Calculated properties

HSE06-D3(BJ)//r2SCAN+rVV10 predicts that the etch step (*Si)2SiF2 + H2O(g) → (*Si)SiF2(OH) + *SiH (H2O breaking the Si-Si back bond; once the site has reacted with 1 HF) on H-terminated Si(100)-(2×1), one H per dimer atom (in-plane supercell area: 1.18 nm2) (remark: not checked against measurements) has an E_ads of the reactant prior to reaction (more negative = stronger binding) of -0.20 eV and a reaction energy from the separated reactants to the product of -0.71 eV.
r2SCAN+rVV10 gives the reaction O-HfCl3* + tBuOH → O-HfCl2(OtBu)* + HCl (co-reactant's ligand exchange; following O-H* + HfCl4 → O-HfCl3* + HCl; the grafted Hf is bonded to one O and one OH of the surface) on α-cristobalite SiO₂(101) with single silanols (one OH per surface Si) at 4.9 per nm² (1.63 nm² simulation cell) (remark: not checked against measurements) an adsorption energy before reaction, E(adsorbed) − E(separated) of -1.16 eV, a reaction energy from separated reactants to separated products of 0.06 eV, a reaction energy for the lowest-energy site found, between separated reactants and separated products of -0.15 eV, a reaction energy to the adsorbed product state, referenced to the separated reactants, before desorption of -0.41 eV and a desorption energy of the gas-phase product of 0.46 eV.